Computed values

When Fe₂GaSb (Pmn2₁, no. 31) is calculated with DFT-PBEsol, the formation energy per atom is -0.01 eV per atom.
Measurements on GaSb (F-43m) find a formation enthalpy of -43.9 kJ/mol (298 K). We ran DFT-r2SCAN on zinc-blende gallium(III) antimonide (remark: doubtful: it includes the strain energy of another functional's geometry) and found that its formation energy per atom is -0.25 eV per atom.